First-principles data

We ran DFT-PBEsol on the (100) surface of Ba3IrO7 in P4/mbm (11.6 Å film) and found that its work function φ is 4.57 eV.

We ran DFT-HSE06 on the Ga2ZnSr (001) surface in Cmcm, no. 63 (6.7 Å thick film) and found that its work function φ is 2.54 eV.

When the (001) surface of CrIr2 in Cmcm (10.6 Å film) is calculated with SCAN+rVV10, the work function φ is 5.39 eV.

We ran rev-vdW-DF2 on a thin film exposing the (010) face of Au4PdSc (slab thickness of about 9 Å, surface indexed in the ordered cell) and found that its work function φ is 5.22 eV.

When a thin film exposing the (100) face of CoZrHfAs (slab thickness of about 10 Å, surface indexed in the ordered cell) is calculated with HSEsol, the work function φ is 4.03 eV.

When the MnWTa2 (110) surface in Fm-3m, no. 225 (6.6 Å thick film) is calculated with DFT (LDA), the work function φ is 4.58 eV.

When the Ag2V3 (110) surface in I4/mmm, no. 139 (6.4 Å thick film) is calculated with DFT-PBEsol, the work function φ is 4.48 eV.

We ran DFT-r2SCAN on the (110) surface of Hf3SiN in Cmcm (12.9 Å film) and found that its work function φ is 3.70 eV.

When the (010) surface of Zr2Ti3RuN6 in C2/m (13.8 Å film) is calculated with SG4, the work function φ is 2.94 eV.

We ran DFT-r2SCAN on a neutral Te vacancy (next to 3 Pd and 1 Ta) in a sheet of TaPdNiTe3 (36-atom cell) (remark: doubtful) and found that its work function φ is 4.57 eV.

We ran DFT-HSE06 on the Y3GeTe2 (010) surface in C2/m, no. 12 (6.3 Å thick film) and found that its work function φ is 3.38 eV.

We ran DFT-HSE06 on the V2Ta3C5 (100) surface in C2/m, no. 12 (8.9 Å thick film) and found that its work function φ is 4.13 eV.

When the Sn3Pt2Sc3 (10-10) surface in P-62m, no. 189 (19.3 Å thick film) is calculated with DFT-HSE06, the work function φ is 3.90 eV.

We ran HISS on a thin film exposing the (001) face of Sc5Si2Te2 (thickness: approx. 11 Å, indexing: ordered cell, substitution: Y for outermost Sc) and found that its work function φ is 2.53 eV.

When I substituting for Te (6-fold site) in a sheet of Bi3Te4 (25% I) is calculated with optB88-vdW (remark: doubtful), the work function φ is 4.62 eV.

When the GaIn2Sb3 (001) surface in C2/m, no. 12 (16.8 Å thick film) is calculated with v2-sregTM, the work function φ is 4.40 eV.